Calculated properties

Within r²SCAN, WInO4 [P21/c] (-2.4% uniaxial strain along [100]) is found to have an average volume per atom of 12.0 Å³ per atom.
YRhAl5 [P4/mmm] was studied in r²SCAN, where its average volume per atom equals 18.0 Å³ per atom.
Within vdW-DF-C09, SrCu2 [I41/amd, no. 141] is found to have an electronic DOS in a window of about ±0.2 eV centered on the Fermi energy of 0.412 states/eV per atom.
Within PBEsol, Ga3AlP4 [Pm] is found to have an average volume per atom of 20.2 Å³ per atom.
cesium hexafluoroaurate(V) (CsAuF6) [R-3, no. 148] (biaxially strained by -2% in the (10-10) plane) was studied in GAM, where its average high-frequency dielectric constant equals 2.593 and its direction-averaged n(0) equals 1.610.
Within LDA, K4Ba4As3P [P-43m, no. 215] (remark: doubtful: it includes the strain energy of another functional's geometry) is found to have a formation energy referenced to the F-43m phases of KBaP and KBaAs of 0.922 meV per atom.
Ca6PtAg [Amm2] (+1.5% uniaxial strain along [010]) was studied in PBEsol, where its average volume per atom equals 31.1 Å³ per atom.
CdAsP [C2] was studied in HSE06, where its calculated smallest direct gap equals 1.767 eV.
CsLiSe [P4/nmm, no. 129] was studied in GW (G0W0@PBE), where its calculated smallest direct gap equals 3.870 eV.
Within PBEsol, Ba2AgCuP2 [P-6m2, no. 187] is found to have an electronic DOS in a window of about ±0.2 eV centered on the Fermi energy of 0.122 states/eV per atom, a polycrystalline shear modulus in the Voigt-Reuss-Hill approximation of 34.76 GPa, a Young's modulus (Voigt–Reuss–Hill average) of 87.98 GPa, a single-crystal elastic constant C11 of 117.1 GPa, a single-crystal elastic constant C12 of 40.12 GPa and a single-crystal elastic constant C13 of 41.60 GPa.
Ge4S2SeTe [C2/m] was studied in PET-OMat-S (machine-learned potential), where its frequency of the lowest Γ-point optical mode (negative values denote imaginary frequencies) equals -119.0 cm⁻¹.
Within PET-MAD-S 1.6 (machine-learned potential), L12 TaCo3 (under biaxial strain of +2.4% in the (111) plane, other dimensions fixed) is found to have an energy difference ΔE with respect to the unstrained lattice of 23.59 meV per atom and a mean in-plane normal stress in the tension-positive convention of 12.76 GPa.
Within PBEsol, YTiHfIr2 [I-4m2, no. 119] (fixed YTiNbIr2 cell) is found to have an intrinsic resistivity at 300 K of 44.5 μΩ cm.
Within PBEsol, RbKNa2SeS [Imm2, no. 44] is found to have an isotropic aggregate V_S of 2.047 km/s and an elastic-constant Debye temperature T_D of 224.0 K.
Within HSE03, CoRh3O8 [R-3m, no. 166] is found to have a calculated band gap E_g of 0.00 eV.
Pd5Sn [C2/m] was studied in LDA, where its electronic DOS in a window of about ±0.2 eV centered on the Fermi energy equals 0.616 states/eV per atom.
Cd5ZnSe3Te3 [P3m1] was studied in PET-MAD-S 1.6+D3(BJ) (machine-learned potential), where its average volume per atom equals 30.3 Å³ per atom.
Within HSE06, Li2TlAsI6 [R-3] (+1% uniaxial strain along [0001]) is found to have an average volume per atom of 38.6 Å³ per atom.
LiZrPtIn [F-43m, no. 216] was studied in PET-OMat-S (machine-learned potential) (remark: without LO-TO splitting), where its highest-frequency Γ mode without LO–TO splitting equals 358 cm⁻¹.
Sr4PbTe3Se2 [Cm, no. 8] was studied in HSE06, where its calculated band gap E_g equals 2.38 eV.
Within PBEsol, NaSrP [R-3m, no. 166] is found to have an effective mass of electrons of 0.19 m_0.
Within HSE06, Mo2GeSi3 [P4mm, no. 99] is found to have an average volume per atom of 13.6 Å³ per atom.
Within LDA, TiCuCoAl [F-43m, no. 216] (fixed TiIrCoAl cell) is found to have a net spin moment of 0.00 Bohr magnetons per atom.
Within LDA, Mg2In2Se5 [P-3m1, no. 164] is found to have an effective mass of electrons of 0.08 m_0.